[PBE+D3(BJ)] ScSbSeTe₂ (R3m), two-dimensional (2D) nanosheet, 3L: cleaving energy = 0.81 J m-2
[optB86b-vdW] LaCu₃Ni₂ (Cmmm): average DOS within approximately ±0.4 eV of the Fermi level = 0.480 states/eV per atom, energy of mixing ΔE_mix (reference states: LaNi₅ and LaCu₅, both in space group P6/mmm) = -36.89 meV/atom
[LDA] SnGeS2 (Pmc21), sheet, 1 layer (remark: doubtful): electron affinity = 3.19 eV
[PBE] (112̄0)-oriented ordered AlAs₀.₅Sb₀.₅ surface (R3m), 6.3 Å thick layer: electron affinity = 4.94 eV